Computed values

When Pt at an interstitial site in hexagonal lanthanum(III) oxide in No. 164 is calculated with r2SCAN (remark: this charge state isn't settled), the d_NN(Pt–La) at q = -2 is 2.66 Å.